Simulation summary

CuNaO2 (C2/m) by r2SCAN+U → mean sound velocity (Debye average) 2.93 km s⁻¹, max. P-wave velocity V_P over all directions 8.62 km s⁻¹, slowest speed of sound in any crystal direction 1.74 km s⁻¹, polycrystalline acoustic impedance 23.1 MRayl, minimum lattice thermal conductivity at 300 K (Cahill model) 1.08 W m⁻¹ K⁻¹
HoRuGa3 (Pm-3m) by r2SCAN → ω_p,mid/ω_p,max (principal values) 1, flat-surface solar absorptance 46 %, T_vis (daylight, 10 nm thick film) 20 %, −Re(ε)/Im(ε) at a wavelength of 300 nm 0.00, spectral reflectance at 300 nm 48 %, polarised reflectance contrast ΔR at 300 nm 0 points
AlLiSe2 (I-42d) by r2SCAN → lattice thermal conductivity along the a axis at 300 K from the Boltzmann transport equation with r2SCAN 11.15 W m⁻¹ K⁻¹, phonon thermal conductivity along b at 300 K from r²SCAN Boltzmann transport calculations 11.15 W m⁻¹ K⁻¹, c-axis lattice thermal conductivity at 300 K from the Boltzmann transport equation with r2SCAN 14.95 W m⁻¹ K⁻¹, Λ_50 at 300 K (phonon BTE, r2SCAN) 130.7 nm, lattice contribution to the thermal conductivity at 300 K (directional average, single isotope per element, r2SCAN + BTE) 13.16 W m⁻¹ K⁻¹, fractional four-phonon contribution to the inverse lifetime of heat-carrying phonons at 300 K from Boltzmann transport theory at the r2SCAN level 11.7 %
Cu2InSe3 (Cc) by HSE06+D3 → ΔH_f -0.36 eV per atom
Au2BiCa3 (Pnma) by r2SCAN+rVV10 → elastic shear modulus 23 GPa, Young's modulus E 60 GPa
Cu3TaTe2Se2 (Cmm2) by derived from AMSET without the carriers' screening of phonons (r2SCAN's bands fitted to HSE06's, with spin-orbit coupling), and from the phonons' Boltzmann equation (r2SCAN+rVV10) → maximum p-type thermoelectric figure of merit at 600 K (κ_L scaled from 300 K) 0.48
MgFeGaO4 (Imma) by Boltzmann equation in r2SCAN+U → relative contribution of phonon coherences to the lattice thermal conductivity at 300 K (BTE, r2SCAN+U) 2.45 %, r2SCAN+U average phonon linewidth-to-frequency ratio at 300 K 1.6 %
RuSi2 (Cmce) by Boltzmann equation in r2SCAN → relative coherence contribution to the lattice thermal conductivity at 300 K (BTE, r2SCAN) 2.00 %, κ_L anisotropy (max/min) at 300 K from the r²SCAN phonon BTE 1.14, κ_lat along the lowest-conductivity axis (T = 300 K, BTE, r²SCAN) 18.77 W m⁻¹ K⁻¹, mean relative phonon linewidth at 300 K (BTE, r2SCAN) 0.40 %, directionally averaged lattice contribution to the thermal conductivity at 300 K (DFT, r2SCAN) 19.9 W m⁻¹ K⁻¹
Al3Mn4Ti2 (P-3m1), (01-12) surface by r2SCAN → workfunction 3.71 eV
GeNi (P213) by r2SCAN → calculated band gap E_g 0.00 eV
Y2ReC2 (Pnma) by r2SCAN → ΔH_f -0.55 eV per atom
GaO5ScSr2 (Ima2) by r2SCAN → lattice thermal conductivity along the a axis at 300 K from the Boltzmann transport equation with r2SCAN 3.05 W m⁻¹ K⁻¹, phonon thermal conductivity along b at 300 K from r²SCAN Boltzmann transport calculations 3.13 W m⁻¹ K⁻¹, c-axis lattice thermal conductivity at 300 K from the Boltzmann transport equation with r2SCAN 3.14 W m⁻¹ K⁻¹, Λ_50 at 300 K (phonon BTE, r2SCAN) 30.4 nm, lattice contribution to the thermal conductivity at 300 K (directional average, single isotope per element, r2SCAN + BTE) 3.11 W m⁻¹ K⁻¹, fractional four-phonon contribution to the inverse lifetime of heat-carrying phonons at 300 K from Boltzmann transport theory at the r2SCAN level 10.0 %
Y2PdSe (Cmcm) by r2SCAN+rVV10 → ΔH_f -1.47 eV per atom
wollastonite (CaO3Si) (P-1) by r2SCANh → calculated band gap E_g 6.45 eV
Se4SnZr (Imm2) by Boltzmann equation in r2SCAN+rVV10 (remark: relaxed again to a c axis 6% shorter than its try's) → relative coherence contribution to the lattice thermal conductivity at 300 K (BTE, r2SCAN) 3.14 %, κ_L anisotropy (max/min) at 300 K from the r²SCAN phonon BTE 6.08, κ_lat along the lowest-conductivity axis (T = 300 K, BTE, r²SCAN) 0.86 W m⁻¹ K⁻¹, mean relative phonon linewidth at 300 K (BTE, r2SCAN) 3.20 %, r2SCAN BTE lattice thermal conductivity at 300 K, averaged over x, y and z 3.09 W m⁻¹ K⁻¹
OTi3Zn2 (P4132) by r2SCAN+rVV10 → ΔH_f -1.18 eV per atom